compound & case & method & E_mix (reference: NbWS4 and NbWTe4 sheets of the same type) [meV per atom] \\
\hline
NbWTeS3 & two-dimensional crystal & PBEsol & 12.67 \\